Compound  Symmetry  Method  Remark  Result
Ga₅Sb₃Se₃  Pmm2  r²SCAN+SOC  -  orientationally averaged effective hole mass (harmonic average) 0.134 m_e
LiBrF₂  R-3m  PBEsol  doubtful  orientationally averaged effective hole mass (harmonic average) 0.910 m_e
MgCd₃TeS₃  Cm  HSEsol  -  orientationally averaged effective hole mass (harmonic average) 0.401 m_e; Voigt–Reuss–Hill shear modulus 17.72 GPa; Hill Young's modulus E_H 48.20 GPa; maximum phonon frequency at Γ (simulation cell) 341.6 cm⁻¹; energy of mixing ΔE_mix (reference states: MgCd₃Te₄ and MgCd₃S₄, both in space group I-42m) 24.05 meV per atom; ν_VRH 0.360
Rb₄K₂OTe₂  I4/mmm  PBEsol  -  orientationally averaged effective hole mass (harmonic average) 0.597 m_e; Voigt–Reuss–Hill shear modulus 8.79 GPa; Hill Young's modulus E_H 21.61 GPa; maximum phonon frequency at Γ (simulation cell) 315.1 cm⁻¹; energy of mixing ΔE_mix (reference states: Rb₆OTe₂ and K₆OTe₂, both in space group Fm-3m) 2.718 meV per atom; ν_VRH 0.229
MgPbS2  P63mc  LDA  -  orientationally averaged effective hole mass (harmonic average) 0.882 m_e; Voigt–Reuss–Hill shear modulus 13.13 GPa; Hill Young's modulus E_H 36.29 GPa; C11 67.03 GPa; C12 43.60 GPa
AlPS₂Se₂  P1  PBEsol  doubtful  orientationally averaged effective hole mass (harmonic average) 0.814 m_e
Ag2CdZrSe2Te2  Fmm2  r2SCAN  -  orientationally averaged effective hole mass (harmonic average) 0.674 m_e
Cd₃PFI₂  Pm  AM05  doubtful  orientationally averaged effective hole mass (harmonic average) 0.321 m_e
BeZn₄S₃Te₂  R3m  HLE17  -  orientationally averaged effective hole mass (harmonic average) 0.395 m_e
Na₂K₂SSe  P4mm  PBEsol  doubtful: two programs disagree under PBEsol  orientationally averaged effective hole mass (harmonic average) 1.815 m_e
InGeS₃  C2/m  r²SCAN+D3(BJ)  doubtful  orientationally averaged effective hole mass (harmonic average) 0.842 m_e
LiNb₃O₈  C2/c  r²SCAN+D3(BJ)  -  orientationally averaged effective hole mass (harmonic average) 1.912 m_e